Simulation summary

## Cs4RbCuO2Se (space group P4/mmm, tetragonal)
HSE06 hybrid DFT results
calculated smallest direct gap: 2.041 eV

## NiAl5 (space group C2/m)
WC results
density of states within about 0.2 eV of the Fermi level: 0.391 states/eV per atom

## Hg4STe3 (space group C2/m, monoclinic)
MACE-MPA-0 (machine-learned potential) results
remark: without LO-TO splitting
highest zone-center phonon: 133 cm-1

## RhNi2Mg3 (space group P4/mmm, tetragonal)
MS-B86bl results
volume: 14 Å³/atom